When interstitial O in HfZrO4 [Pc] (net spin 0 μB at charge +2 and 1 μB at charge +1, in a metastable form at charge +1) is calculated with DD-r2SCAN (remark: one charge is never the lowest (negative U); such values missed their lab check), the vertical emission energy if radiative (electron capture at charge +2) is 0.76 eV.
When a single sulfur adatom on a bare AlN(10$\bar{1}$0) surface is calculated with rev-vdW-DF2 (remark: not checked against measurements), the adsorption energy from the free atom (negative if bound) is -3.637 eV.